Computed values

We ran PBEsol on the (1 1 0) IrCo$_2$Al surface (P4/mmm) (9.2 Å thick film) and found that its net magnetic moment is 0.2 μB/atom.
When a (001)-cut slab of ordered Sc$_{0.6}$Ga$_{0.4}$N (thickness ≈ 8 Å, indexed as {110} in the underlying cubic cell, P substituted for the outermost N) is calculated with MVS, the work function is 4.4 eV.
When Au on the Pt site (8-fold site) in YPt$_3$As (I4mm) (1 of 15 replaced) is calculated with r2SCAN, the density of states within about 0.4 eV of the Fermi level is 0.426 states/eV per atom.
When KRbU$_2$O$_6$ (Fm$\bar{3}$m) is calculated with HSE06, the calculated band gap is 3.4 eV.